Simulation summary

HfZrO4 (space group Pc), O vacancy defect paired with substitutional Si on the Hf site, polar orthorhombic phase, Hf and Zr in alternate (001) planes, charge +1, spin 1/2, on the O site with 2 Hf and 2 Zr at a mean 2.19 Å, about C1 symmetry, nucleus: Si with 5 O at 1.72 to 1.87 Å, part of the defect, 3.79 Å from the atom with the most spin
functional: r2SCAN on HSE06 geometries
remark: this charge is never the stable one
net spin on the atom (in its Voronoi cell): 0.001 electrons

4H-SiC (space group P63mc), Si on C's site next to interstitial O, 4H polytype, charge -1, spin 1/2, on the hexagonal site of C, about Cs symmetry, nucleus: Si with 1 O at 1.82 Å and 4 Si at 2.15 to 2.24 Å, part of the defect and with the most spin
functional: PBEsol on HSE06 geometries
remark: this charge is never the stable one
net spin on the atom (in its Voronoi cell): 0.194 electrons

ZB GaAs, H in an interstitial position paired with substitutional N on the As site, charge 0, spin 1/2, about C3v symmetry, nucleus: Ga with 4 As at 2.44 to 2.45 Å, 3.9 Å from the atom with the most spin, mean of 3 alike
functional: PBEsol on HSE06 geometries
net spin on the atom (in its Voronoi cell): 0.025 electrons

Si-I, Ge at a substitutional site paired with Au at a substitutional site, charge 0, spin 3/2, about C3v symmetry, nucleus: Si with 4 Si at 2.35 to 2.36 Å, 5.91 Å from the atom with the most spin, mean of 3 alike
functional: HSE
remark: the ground state is unsure
net spin on the atom (in its Voronoi cell): 0.034 electrons
net s spin on the atom (in its PAW sphere): 0.003 electrons
net p spin on the atom (in its PAW sphere): 0.013 electrons
net d spin on the atom (in its PAW sphere): 0.001 electrons

monoclinic HfO2 (space group P21/c), F in an interstitial position paired with substitutional Nb on the Hf site, charge -2, spin 1, about C1 symmetry, nucleus: Hf with 7 O at 2.00 to 2.32 Å, 3.8 Å from the atom with the most spin
functional: PBEsol on HSE06 geometries
net spin on the atom (in its Voronoi cell): 0.024 electrons

alpha-quartz SiO2 (space group P3221), As on Si's site next to Ga on Si's site, charge +1, spin 1/2, about C1 symmetry, nucleus: Si with 4 O at 1.59 to 1.70 Å, 1.7 Å from the atom with the most spin
functional: PBEsol on HSE06 geometries
remark: HSE06, which gave the structure, may spread the hole too far
net spin on the atom (in its Voronoi cell): -0.009 electrons

alpha-Al2O3 (space group R-3c), substitutional Mn on the Al site, charge +1, spin 3/2, about C3 symmetry, nucleus: Mn with 6 O at 1.87 to 1.92 Å, part of the defect and with the most spin
functional: r2SCAN on HSE06 geometries
net spin on the atom (in its Voronoi cell): 2.819 electrons

zircon-type HfSiO4, substitutional Cu on the Hf site, charge +1, spin 2, about C1 symmetry, nucleus: O with 1 Si at 1.63 Å, 1 Cu at 1.97 Å and 1 Hf at 2.28 Å, 1.97 Å from the atom with the most spin
functional: r2SCAN on HSE06 geometries
remark: a lower, rearranged state exists
net spin on the atom (in its Voronoi cell): 0.143 electrons

zincblende GaP, substitutional Zr on the Ga site, charge -1, spin 1, about Td symmetry, nucleus: P with 4 Ga at 2.35 to 2.37 Å, 4.53 Å from the atom with the most spin, mean of 12 alike
functional: r2SCAN on HSE06 geometries
net spin on the atom (in its Voronoi cell): 0.009 electrons

α-Ge, Ru at a substitutional site, at the measured lattice, charge -1, spin 1/2, about C3v symmetry, nucleus: Ge with 4 Ge at 2.44 to 2.45 Å, 7.94 Å from the atom with the most spin, mean of 3 alike
functional: HSE
remark: sensitive to the k-mesh
net spin on the atom (in its Voronoi cell): 0.010 electrons
net s spin on the atom (in its PAW sphere): 0.003 electrons
net p spin on the atom (in its PAW sphere): 0.003 electrons

β-Si3N4 (space group P63/m), Cd on Si's site, charge 0, spin 1, about Cs symmetry, nucleus: Si with 4 N at 1.72 to 1.73 Å, 1.73 Å from the atom with the most spin
functional: r2SCAN on HSE06 geometries
net spin on the atom (in its Voronoi cell): -0.003 electrons

rutile TiO2 (space group P42/mnm), substitutional Tc on the Ti site, charge +2, spin 1/2, about C2 symmetry, nucleus: Tc with 6 O at 1.74 to 2.12 Å, part of the defect and with the most spin
functional: PBEsol on HSE06 geometries
net spin on the atom (in its Voronoi cell): 0.690 electrons